First-principles data

Task: estimate the B3LYP-D4/C-PCM result for the second transition state in the aqueous cleavage of the Si-P bond of SiH2(OH)-PH2 (a cluster model of phosphorus-doped silicon) by OH⁻ (3 further explicit waters, etchant at 1 mol/L, associative path; at this point: Si-P breaks).
Answer: d(Si–P) for the bond to the leaving group 2.964 Å and imaginary-mode frequency νi (magnitude) 96 cm⁻¹